Calculated properties

[RPBE] CaGe8Te24Y7 (R3, #146) (remark: on (0001)): potential of zero charge (RPBE) = 0.84 V, EDL capacitance calculated with the RPBE functional = 11.7 μF/cm²
[RPBE] Cd3Pd2 (P2/m, #10) (remark: on (100)): potential of zero charge (RPBE) = -0.91 V, EDL capacitance calculated with the RPBE functional = 19.5 μF/cm²
[RPBE] In3Te2 (P-3m1, #164) (remark: on (0001)): potential of zero charge (RPBE) = -0.04 V, EDL capacitance calculated with the RPBE functional = 13.0 μF/cm²
[RPBE] Al2CoRu (Fm-3m, #225) (remark: on (110)): potential of zero charge (RPBE) = -0.14 V, EDL capacitance calculated with the RPBE functional = 17.5 μF/cm²
[RPBE] Al4Au7S10 (Ibam, #72) (remark: on (010)): potential of zero charge (RPBE) = 0.40 V, EDL capacitance calculated with the RPBE functional = 11.1 μF/cm²
[RPBE] Cd3CsPt2 (Cmcm, #63) (remark: on (100)): potential of zero charge (RPBE) = -2.03 V, EDL capacitance calculated with the RPBE functional = 15.4 μF/cm²
[RPBE] InBi (P4/nmm) (remark: on (001)): potential of zero charge (RPBE) = -0.59 V, EDL capacitance calculated with the RPBE functional = 18.7 μF/cm²
[RPBE] CuO2Pd (Pmmm, #47) (remark: on (101)): potential of zero charge (RPBE) = 0.42 V, EDL capacitance calculated with the RPBE functional = 14.4 μF/cm²
[RPBE] ordered Cu2Te2.5S0.5 (Pmmn, #59) (remark: on (100)): potential of zero charge (RPBE) = 0.19 V, EDL capacitance calculated with the RPBE functional = 17.0 μF/cm²